{"compound": "Sb6S4Se2Te3", "system": "two-dimensional crystal", "method": "HSE06", "remark": "doubtful", "VBM depth below vacuum [eV]": 5.2}